Crystal	Case	Theory	Remark	Lattice thermal conductivity at 300 K (1e21 defects/cm³) [W/(m K)]
4H-silicon carbide	tungsten substituting for carbon (WC), polytype 4H, h site of the C sublattice, uncharged, W relaxed off-center like a vacancy-adjacent interstitial, mean over directions	r2SCAN + T-matrix and Boltzmann transport	this method missed its lab check; rough, as it's largely extrapolated to long waves	30.4